Calculated properties

Crystal	Symmetry	Case	Method	Remark	Result
Be₂Ge₂P₃Sb	C2	-	DFT-HSE06	-	formation energy from the elements -0.22 eV atom⁻¹
CuNi₅B₆	Cm	-	DFT-r2SCAN	without LO-TO splitting	highest-frequency Γ mode without LO–TO splitting 781 cm^-1
KTlCu2Cl4	I222	-	DFT-r2SCAN	-	mh* (harmonic average over directions) 1.677 m_e
YFeB₂O₆	R3̄	-	PET-OMat-S (machine-learned potential)	not the ground state	lowest zone-center optical phonon frequency (negative if imaginary) 135.3 cm^-1
MgHgO₂	R3̄m	-	PBEsol+D3(BJ)	-	formation energy from the elements -1.67 eV atom⁻¹
Al₄PAs₃	Amm2	-	DFT (LDA)	-	formation energy from the elements -0.53 eV atom⁻¹
In₃P₂As	P4̄m2	-	GFN1-xTB (tight binding)	-	elastic stiffness constant C44 24.26 GPa; Poisson's ratio from the Hill-averaged bulk and shear moduli 0.359; empirical Vickers hardness estimate 2.941 GPa; polycrystalline longitudinal elastic wave velocity vl 4.238 km/s; polycrystalline transverse sound velocity 1.988 km/s; elastic-constant Debye temperature TD 222.0 K
YCo₂Si₂	I4/mmm	in the unit cell of CaCo₂Si₂	DFT-HSE06	-	calculated band gap 0.00 eV